Calculated properties

With r²SCAN, we obtain for Hf3Cu2Zn7 (R-3m, no. 166) an E_f of -0.2 eV atom⁻¹.
With r²SCAN, we obtain for YTi2Ru3 (P4/mmm, no. 123) a CIE 1976 lightness of 80, a colour parameter a* of 3, a b* of 0.00 and a chroma in the CIE L*a*b* colour space of 3.